Simulation summary

Within DFT-PBE, GaAlIn2O6 (gallium aluminum indium oxide) (space group Cm) (remark: doubtful: the cell and its end members may not have kept one structure) is found to have a mixing enthalpy with respect to Cm GaAl3O6 and Cm GaIn3O6 of 61.33 meV/atom.